{"compound": "Mg-substituted polar orthorhombic ZrO2 with Mg on 3.12% of cation sites and 1.56% of the O sites vacant to compensate it", "system": "(001) film at 0% biaxial strain, one quasi-random Zr31MgO63 cell, uniform polarization reversal with the polar and spacer layers swapping roles", "method": "HSE06 on r2SCAN+rVV10 geometries", "calculated VBM–CBM gap (at the transition state) [eV]": 5.42}
{"compound": "anatase TiO2 with 3 Sc for Ti and 1 interstitial Sc in 16 formula units", "system": "lowest arrangement found, stress-free, space group P1, the ideal anatase cell's axes a ≤ b, single domain at 0 K and fixed strain", "method": "DFT-LDA", "remark": "the same calculation in r2SCAN+rVV10 missed its lab check; the cell is polar, so this may be a frozen ferroelectric's response", "minimum principal static relative permittivity": 20.9, "second-largest principal static dielectric constant": 86.3, "static relative permittivity ε_r (maximum principal value)": 117}
{"compound": "a fault with a vector of about [0 -0.15 0.33], which began as the W-rich antiphase boundary on (0 0 1) with displacement vector 1/3[0 0 1] in C11b WSi2", "method": "GGA-PBEsol", "remark": "not checked against measurements; it slid to another displacement vector as it relaxed", "antiphase domain boundary energy at the elemental silicon chemical potential [J/m²]": 2.534}
{"compound": "(100) NiSi surface", "space_group": "Pnma", "system": "outer planes as cut: Ni/Ni/Si/Si at depths of 0.0/0.1/1.0/1.7 Å, axes: 5.2 × 3.4 × 5.6 Å", "measured": "NiSi (Pnma): work function 4.82 eV", "method": "optB88-vdW//rev-vdW-DF2", "remark": "not checked against measurements", "E_vac − E_F [eV]": 5.00}
{"compound": "AlN (wurtzite, V_Al + O_N pair at the 180° DW, wall plane (21-30))", "system": "an IDB* with a kink every 2½ cells, whose step moves those kinks, charge -2, defect at (0.333, 0.667, 0) and (0.333, 0.667, -0.5) of the non-polar parent's cell, one defect per 82 Å² of wall", "method": "HSE06 on r2SCAN+rVV10 geometries", "remark": "not checked against measurements; the defect partly reverses its neighbours; a well on the path isn't counted; uncorrected for its images' field, which can attract the wall", "overall activation energy for the domain wall to cross the defect, easier direction [eV]": 1.413, "E_a for domain-wall motion past the defect (overall, hard direction) [eV]": 2.128}
{"compound": "interstitial chlorine in amorphous indium zinc oxide (In:Zn = 1:1)", "system": "at a site where it rests at charge -1 as a chloride ion, with Cl bonded to Zn at 2.33 Å, Zn at 2.61 Å, Zn at 2.72 Å, Fermi level at the conduction band minimum, against ½Cl2", "method": "HSE06 (relaxed in HSE06)", "remark": "a learned potential made the glass; not checked against measurements; one site in one model", "formation energy in charge state -1 [eV]": -0.34}
{"compound": "BH(SiH3)⁻ + H dissociation channel of electron attachment to an isolated BH2(SiH3) molecule", "method": "r2SCAN-D4//ωB97X-D3(BJ)", "remark": "not checked against measurements", "thermodynamic threshold energy at 0 K [eV]": 2.90}
{"compound": "W(110) (bare) against a-Si3N4 terminated by NH2 at 4.3 per nm² and NH at 4.3 per nm²", "system": "initial uptake of methoxo(methyl)bis(methylcyclopentadienyl)hafnium after the inhibitor acetylacetone (enol) (100 Pa; a layer with a one-molecule gap in each cell wherever it stays), precursor at 10 Pa", "method": "transition-state theory on r2SCAN+rVV10 (no better than guessing on published processes)", "remark": "this method missed its lab check on sticking probabilities; first steps on ideal surfaces, not a film's selectivity; one patch of a glass that a learned potential made; the limits are for a further step that takes 1 s or no time; the slab has a lower form; this approach missed its lab check on selectivity; uptake on W(110) may be too low", "lower limit of log10 r_uptake(W(110)) − log10 r_uptake(Si3N4) at 250 °C": -6.3, "lower limit of log10 r_uptake(W(110)) − log10 r_uptake(Si3N4) at 350 °C": -7.2, "log10(uptake rate on W(110) / uptake rate on Si3N4) at 250 °C, upper limit": 8.6, "log10(uptake rate on W(110) / uptake rate on Si3N4) at 350 °C, upper limit": 5.9}